a bilayer of ZrSSe (S-Zr-Se from the bottom) on GaSe in AbbA AbC stacking, sites lettered from the bottom, anions in capitals, strained to a common lattice | LDA (remark: not checked against measurements) | stacking energy relative to AbbA BcA: 60.88 meV per unit cell | spacing of the atomic planes bounding the van der Waals gap: 3.517 Å | potential step (top vacuum minus bottom vacuum): -318.0 mV